Zr₂TiPt₃GeSi₂ (No. 44), +1.5% shear strain between [010] and [001] / SevenNet-l3i5 (machine-learned potential) / energy difference ΔE with respect to the unstrained lattice 0.520 meV/atom / stress in shear 0.582 GPa
SrMgZnGa₂ (No. 119), +1.5% biaxial strain in the (110) plane / HISS / calculated electronic band gap 0.0 eV
Cs₂LiAuF₆ (No. 139), +2.25% shear strain between [110] and [001] / PBEsol / ε(0) 12
AuMnS₂ (No. 166) / SevenNet-l3i5 (machine-learned potential) / B_0 107 GPa